Computed values

| Crystal | Space group | System | Theory | Remark | Result |
|---|---|---|---|---|---|
| PbSnSeTe (11$\bar{2}$0) surface | R3m, No. 160 | d$_{slab}$ = 4.4 Å | GGA-PBEsol | - | electron affinity (EA) 3.60 eV |
| thallium indium disulfide (TlInS$_{2}$) | I222, No. 23 | - | vdW-DF | - | enthalpy of formation -0.52 eV/atom |
| Sc$_{2}$In$_{2}$AlN$_{5}$ | R3m, No. 160 | neutral H interstitial, 40-atom supercell | GGA-PBEsol | - | largest atomic shift in the host crystal 0.352 Å |
| ordered Ge$_{1.5}$Si$_{1.5}$N$_{4}$ | C2, No. 5 | - | GGA-PBE | - | cell length a 9.462 Å; unit cell dimension b 6.709 Å; lattice parameter c 6.644 Å; ∠(a, c) of the conventional cell 134.4 deg |
| β-gallium(III) oxide (100) surface | C2/m, No. 12 | d$_{slab}$ = 6.0 Å | WC | doubtful: it includes the strain energy of another functional's geometry | surface energy 0.69 J/m2 |
| ordered Sc$_{0.75}$In$_{0.25}$N | Cmmm, No. 65 | neutral N self-interstitial, 32-atom cell, μ$_{i}$ = μ$_{i}$(pure element) | MACE-MPA-0 (machine-learned potential) | - | formation enthalpy 3.26 eV |
| TiWRh$_{2}$ | P4/mmm, No. 123 | - | GGA-PBEsol | - | cell length a 2.783 Å; lattice parameter c 7.457 Å; density ρ 12.58 g cm⁻³; nearest-neighbor distance averaged over all atoms 2.707 Å; shortest interatomic distance d$_{min}$ 2.704 Å |
| InGaAsSb (11$\bar{2}$0) surface | P3m1, No. 156 | d$_{slab}$ = 4.3 Å | GGA-PBEsol | - | ionization energy 5.22 eV |
| CSi$_{2}$ | P3m1, No. 156 | - | LDA | doubtful: it includes the strain energy of another functional's geometry | enthalpy of formation 0.15 eV/atom |
| ScBi$_{2}$FeO$_{6}$ | R3, No. 146 | neutral O vacancy defect (site 1 of 2), 30-atom cell, μ$_{i}$ = μ$_{i}$(pure element) | GGA-PBEsol | not the ground state | formation enthalpy 3.98 eV |
| antimony triselenide (Sb$_{2}$Se$_{3}$) | - | Se-site I (site 1 of 3) in a sheet, x_I = 16.7% | r²SCAN | - | net spin magnetization integrated over the cell 1 μB; largest local spin magnetic moment μ$_{spin}$ 0.321 μB |
| CoCu$_{3}$ (110) surface | Pmmm, No. 47 | d$_{slab}$ = 4.1 Å | BLYP | - | net magnetic moment μ 0.42 μB per atom |